Within r2SCAN+rVV10, Lu2O2Se [P-3m1, no. 164] is found to have a mass density of 9.55 g/cm³, an E_hull (compound itself excluded from the hull) of -84 meV per atom and a cohesive energy Ec of 6.92 eV per atom.
Within DFT-r2SCAN, Hf3YKCN4 [R-3m, no. 166] is found to have a mass density of 8.81 g/cm³, an E_hull (compound itself excluded from the hull) of 56 meV per atom and a cohesive energy Ec of 6.62 eV per atom.